Simulation summary

crystal; symmetry; case; method; remark; result; observed
Na2(BH4)Br; I41/a; -; HSE; -; calculated least direct gap 6.78 eV; -
Sr3Ca3CuNi4O15; P1; -; r²SCAN; -; "density 4.96 g/cm³; energy above competing phases 28 meV/atom; cohesive energy 4.98 eV/atom"; -
orthorhombic ordered Cd₀.₂₅Zn₀.₇₅In₀.₅Al₀.₅AsS (010) surface; Cmm2, no. 35; -; r²SCAN; -; surface energy 0.8 J/m2; -
tetragonal BeZnSi₂N₄; I-4, no. 82; -; r²SCAN; -; electronic permittivity by r2SCAN 4.61; -
tetragonal AcAsS; P4mm, no. 99; -; r²SCAN; -; "density 6.92 g/cm³; energy above competing phases 26 meV/atom; cohesive energy 4.99 eV/atom"; -
rhombohedral Nb₄C₃Sb₂; R-3m, no. 166; -; r2SCAN+rVV10; -; "density 7.52 g/cm³; cohesive energy 6.72 eV/atom; states at Fermi level 0.384 per eV per atom"; -
rhombohedral W₃TiLiSi₈N₁₆; R3m, no. 160; -; r²SCAN; -; "shear modulus 64 GPa; Young's modulus 163 GPa"; -
tetragonal GaGe₃ (gallium germanide); I-42d, no. 122; face: (0 0 1); r2SCAN+rVV10; with most of the surface rearranged; share of the equilibrium shape on {001} 4 %; -
orthorhombic ZrCaO₃ (100) surface; -; -; r²SCAN; on (100), nearest to O; "barrier to splitting gaseous H2 in r2SCAN 0.22 eV; barrier to splitting adsorbed H2 in r2SCAN 0.31 eV; transition-state energy for splitting H2 in r2SCAN 0.22 eV"; -
monoclinic Hf₁₃N₁₂Te₁₂; P2/m, no. 10; -; r²SCAN; -; energy of formation -1.4 eV/atom; -
tetragonal SrMg₂Si₂ (strontium magnesium silicide); I4/mmm, no. 139; elements: metals; r²SCAN; -; energy of the cheapest swap of two unlike atoms 1.95 eV; -
orthorhombic KCu₅Si₃ (potassium copper silicide); Cmcm, no. 63; (131) face; GGA-PBEsol; -; surface energy 1.1 J/m2; -
orthorhombic intermetallic Y₃IrSn₂; Pnma, no. 62; neutral Ir vacancy, Ir-rich; r²SCAN; -; defect formation energy 1.6 eV; -
orthorhombic ordered In₂Se₂.₅S₀.₅; Imm2, no. 44; -; r2SCAN+rVV10; -; bulk modulus 51 GPa; -
trigonal NbV₇S₁₄ (niobium vanadium sulfide); P-3, no. 147; -; r²SCAN; -; energy of formation -1.1 eV/atom; -
trigonal AgMnF₉ (silver manganese fluoride); P-3, no. 147; -; r2SCAN+rVV10; -; calculated least direct gap 0.32 eV; -
hexagonal TaNbSnC (tantalum niobium tin carbide); P6₃/mmc, no. 194; (0001) face, slab: large; RPBE; -; adsorption energy of CO by RPBE 0.00 eV; -
tetragonal TbNiRhAs₂ (terbium nickel rhodium arsenide); P4/nmm, no. 129; (100) face, nonmagnetic calculation; r²SCAN; -; work function 4.2 eV; -
Ba5NiBi3; P63/mcm; (11-21) surface; r²SCAN; -; surface energy 0.5 J/m2; -
trigonal IrTe₂ (iridium telluride); P-3m1, no. 164; -; GGA-PBEsol; -; "density 10.39 g/cm³; energy above competing phases 37 meV/atom; states at Fermi level 0.58 per eV per atom"; density 10.3 g/cm³ (X-ray density)
orthorhombic Ta₂B₂Bi; Pmmn, no. 59; -; r²SCAN; -; bulk modulus 74 GPa; -
orthorhombic Li₃Ga₇N₈ (lithium gallium nitride); Pmc2₁, no. 26; -; r²SCAN; -; "density 5.27 g/cm³; energy above competing phases 68 meV/atom; cohesive energy 4.08 eV/atom"; -
trigonal Ge₃B₇As₃N₇; P3, no. 143; -; r²SCAN; -; energy of formation -1.0 eV/atom; -
trigonal Ti₂InN (titanium indium nitride); P-3m1, no. 164; -; r²SCAN; -; net moment 0.0 μB/atom; -